DFT results

According to the study of adsorption in BEEF-vdW (on RPBE's structures), the (010) face of VW (Cmmm) (slab: large) has a σ_BEEF-vdW(ΔE_ads(N)) of 0.28 eV, a σ_BEEF-vdW(ΔE_ads(O)) of 0.18 eV and a BEEF-vdW ensemble standard deviation of E_ads(N) − E_ads(O) of 0.32 eV.